First-principles data

## SnInPt [F-43m, No. 216]
LDA (VWN) results
remark: doubtful: it includes the strain energy of another functional's geometry
ΔH_mix relative to PtSn2 (Fm-3m) and PtIn2 (Fm-3m): -30.29 meV per atom